DFT results

With r²SCAN, we obtain for Fe3Al2Si4 (Cmcm) a percent change of axes for 1 percent of volume (a) of 0.26, a percent change of axes for 1 percent of volume (b) of 0.36 and a percent change of axes for 1 percent of volume (c) of 0.37.
With HSE06 with spin–orbit coupling, we obtain for holes in Ca4Se3S (P4/mmm) a Seebeck coefficient at 600 K (doping 1e+18 per cm³) of 573 μV/K, a Seebeck coefficient at 600 K (doping 1e+19 per cm³) of 376 μV/K, a Seebeck coefficient at 600 K (doping 1e+20 per cm³) of 191 μV/K and a Seebeck coefficient at 600 K (doping 1e+21 per cm³) of 58 μV/K.